Computed values

According to r2SCAN with HSE06 band edges, Sb on the Si site in zircon (ZrSiO₄) (remark: a charge may not be stable; such peaks were too low in GaN; this method missed its lab check on levels) has a PL peak position for radiative hole capture by the 0 charge state of 2.15 eV.

According to r2SCAN with HSE06 band edges, interstitial Pt in zinc-blende ZnSe in F-43m (remark: a lower state may be missing; such peaks were too low in GaN) has a peak emission energy Eem for electron capture at charge +1 (if radiative) of 1.57 eV.